We ran r2SCAN+U on Sr3VO5 (Pnma, orthorhombic) and found that its largest atom-resolved magnetic moment is 0.71 Bohr magnetons, its saturation magnetisation μ_0M_s is 0.00 T and its magnetic energy difference ΔE = E_other − EFM (lowest-energy other order) is -2 meV per magnetic atom.
When CaYNiF7 (P2_1, monoclinic) is calculated with r2SCAN+U, the largest atom-resolved magnetic moment is 1.75 Bohr magnetons, the saturation magnetisation μ_0M_s is 0.00 T and the magnetic energy difference ΔE = E_other − EFM (lowest-energy other order) is -13 meV per magnetic atom.
When ordered Sn0.5Ge0.5O2 (P-42_1m, tetragonal) is calculated with r2SCAN+rVV10, the total magnetic moment per atom is 0.0 μ_B/atom.
When SrLaFeWO6 (P21/m) is calculated with r2SCAN+U, the total magnetic moment per atom is 0.0 μ_B/atom.
When CaTcO3 (Pnma, orthorhombic) is calculated with HSE06, the largest atom-resolved magnetic moment is 1.63 Bohr magnetons, the saturation magnetisation μ_0M_s is 0.00 T and the magnetic energy difference ΔE = E_other − EFM (lowest-energy other order) is -197.7 meV per magnetic atom.
We ran HSE06 on vanadium(II) phosphate (Cmce, orthorhombic) and found that its E_form is -2.5 eV/atom.
When Mg2CoSe3 (Pmm2, orthorhombic) is calculated with r2SCAN+rVV10, the largest atom-resolved magnetic moment is 2.21 Bohr magnetons, the saturation magnetisation μ_0M_s is 0.00 T, the magnitude of the spin polarisation P at the Fermi energy is 0.00 % and the magnetic energy difference ΔE = E_other − EFM (lowest-energy other order) is -182 meV per magnetic atom.
When Ge3As2Se3 (P2_1, monoclinic) is calculated with r2SCAN+rVV10, the crystallographic density Dx is 5.05 g/cm^3, the formation energy with respect to competing phases is 57 meV/atom and the cohesive energy Ec is 3.46 eV/atom.
We ran the learned potential PET-MAD, at its own relaxed structure and not DFT's on IrAsS5 (P21) and found that its MLIP-relaxed volume is 21.94 A^3/atom, its formation energy ΔEf with structures relaxed and evaluated by a machine-learned interatomic potential is -0.219 eV/atom and its energy relative to competing phases from a machine-learning potential at its own optimized geometries is 80 meV/atom.
We ran r²SCAN on AuGeNbO5 (P2_1/c, monoclinic) and found that its average volume per atom is 11 A^3/atom.
When Ta2ON2 (Pbca, orthorhombic) is calculated with r²SCAN, the crystallographic density Dx is 11.55 g/cm^3, the formation energy with respect to competing phases is 63 meV/atom and the cohesive energy Ec is 7.45 eV/atom.
When Hf3O4 (P2_1/m, monoclinic) is calculated with r²SCAN, the total magnetic moment per atom is 0.0 μ_B/atom.
When CoRh2 (Pnma, orthorhombic) is calculated with r²SCAN, the largest atom-resolved magnetic moment is 2.20 Bohr magnetons, the saturation magnetisation μ_0M_s is 1.01 T, the magnitude of the spin polarisation P at the Fermi energy is 7 % and the magnetic energy difference ΔE = E_other − EFM (lowest-energy other order) is 103 meV per magnetic atom.
We ran r²SCAN on LiHoCdP2 (I-4m2, tetragonal) and found that its average volume per atom is 19 A^3/atom.
When CuHg3AlO5 (P21) is calculated with r2SCAN+rVV10, the crystallographic density Dx is 8.89 g/cm^3, the formation energy with respect to competing phases is 29 meV/atom and the cohesive energy Ec is 3.63 eV/atom.
We ran r²SCAN on Fe2Al2Si3 (C2/m, monoclinic) and found that its E_form is -0.2 eV/atom.